HSE06 gives a (010) slab of alpha-CN2Sr (space group Pnma) (CN2Sr-terminated, with CN2Sr beneath, from the bulk band edges) an electron affinity of 0.24 eV.
HSE06 predicts that a (10-12) slab of trigonal As4CaMg5 (space group P-3m1) (Mg-terminated, with Mg and As beneath, from the bulk band edges) has an electron affinity of 2.28 eV.